First-principles data

Task: estimate the r2SCAN+rVV10//rev-vdW-DF2 result for HI* → H* + I* on CH2CHCH2-precovered Rh(111) (3.0 CH2CHCH2/nm²) (in-plane cell area 1.01 nm²) (remark: the same calculation in rev-vdW-DF2 missed its lab check on clean surfaces' barriers; the saddle is mainly another motion than the bond's breaking; the slab's lower magnetic state isn't used).
Answer: reverse activation energy relative to the separately adsorbed products 2.43 eV

Q: What does r2SCAN+rVV10//rev-vdW-DF2 give for dissociation of adsorbed NiCl2 into NiCl* and Cl* on Ni-terminated δ-Ni2Si(100) (lattice parameters b < a < c) bearing 13.4 Si atoms per nm² (in-plane cell area 1.05 nm²) (remark: the same calculation in rev-vdW-DF2 missed its lab check on clean surfaces' barriers; the surface itself rearranges; the saddle is mainly another motion than the bond's breaking)?
A: The reverse activation energy relative to the separately adsorbed products is 0.94 eV.

Q: What does optB88-vdW//rev-vdW-DF2 give for H2O* → OH* + H* on Cp-precovered Mo(321) (2.4 Cp/nm²) (in-plane cell area 1.67 nm²) (remark: the same calculation in rev-vdW-DF2 missed its lab check on clean surfaces' barriers; the layer rearranges into a lower form than its reference; the layer has a lower arrangement that the search missed)?
A: The reverse activation energy relative to the separately adsorbed products is 2.12 eV.

Q: What does optB88-vdW//rev-vdW-DF2 give for the dissociation step *Ru(PF3)5 → *Ru(PF3)4 + *PF3 on I/Ru(0001) with 2.5 I atoms per nm² already on the surface (in-plane cell area 1.59 nm²) (remark: the same calculation in rev-vdW-DF2 missed its lab check on clean surfaces' barriers; an adsorbed state may be short-lived; the layer rearranges into a lower form than its reference; the layer has a lower arrangement that the search missed; the search may have missed a lower arrangement of the layer; the saddle is mainly another motion than the bond's breaking; further bonds break past the saddle)?
A: The reverse activation energy relative to the separately adsorbed products is 3.25 eV.

Task: estimate the r2SCAN+rVV10//rev-vdW-DF2 result for the reaction MoO2Br2* → MoO2Br* + Br* on Si-terminated tetragonal MoSi2(112) precovered with 12.1 O per nm² (1.24 nm² cell) (remark: the same calculation in rev-vdW-DF2 missed its lab check on clean surfaces' barriers; the surface itself rearranges; the layer rearranges into a higher form than its reference, and a lower one may exist; the layer has a lower arrangement that the search missed; may include a further rebuilding of the surface).
Answer: reverse activation energy relative to the separately adsorbed products 2.07 eV

Task: estimate the rev-vdW-DF2 result for the SiH2Cl2* → SiHCl2* + H* step on Si-terminated Mo3Si(110) at a PF3 precoverage of 3.7 nm⁻² (in-plane cell area 1.35 nm²) (remark: this method missed its lab check on clean surfaces' barriers; the layer rearranges into a higher form than its reference, and a lower one may exist).
Answer: reverse activation energy relative to the separately adsorbed products 0.37 eV, ETS relative to the gas-phase reactant -0.62 eV and transition-state energy relative to that on the clean surface, both referenced to the gas phase 0.79 eV

Task: estimate the RPBE//rev-vdW-DF2 result for the reaction CN* → C* + N* on Ru/Si-terminated CsCl-type RuSi(110) precovered with 14.4 Si per nm² (in-plane cell area 0.97 nm²) (remark: the surface itself rearranges; only an estimate, as no saddle converged).
Answer: reverse activation energy relative to the separately adsorbed products 2.69 eV and transition-state energy relative to that on the clean surface, both referenced to the gas phase -0.93 eV

Task: estimate the RPBE//rev-vdW-DF2 result for SiH3CH3(ads) → CH3(ads) + SiH3(ads) on Si-terminated TiSi2(111) (C54 phase) precovered with 1.7×10¹⁴ C6H6 per cm² (in-plane cell area 1.82 nm²).
Answer: reverse activation energy relative to the separately adsorbed products 0.69 eV and ETS relative to the gas-phase reactant 1.06 eV

Q: What does optB88-vdW//rev-vdW-DF2 give for Si3H8(ads) → SiH3SiH2(ads) + SiH3(ads) on the Si-terminated (10-12) surface of TaSi2 at a CH3 precoverage of 7.9 nm⁻² (in-plane cell area 1.53 nm²) (remark: the same calculation in rev-vdW-DF2 missed its lab check on clean surfaces' barriers; the surface itself rearranges; the layer rearranges into a higher form than its reference, and a lower one may exist; an adsorbed state may be short-lived; the layer has a lower arrangement that the search missed; counts from the reactant's rearranged layer; the top may be too high, as its layer is in a higher form than the reactant's; further bonds break past the saddle)?
A: The reverse activation energy relative to the separately adsorbed products is 1.92 eV.

Task: estimate the RPBE//rev-vdW-DF2 result for adsorbed OH splitting into H* and O* on the Ni/Si-terminated NiSi (111) facet precovered with 13.0 O per nm² (in-plane cell area 1.16 nm²) (remark: the surface itself rearranges; the layer rearranges into a lower form than its reference; an adsorbed state may be short-lived; the layer has a lower arrangement that the search missed; may include a further rebuilding of the surface).
Answer: reverse activation energy relative to the separately adsorbed products 0.99 eV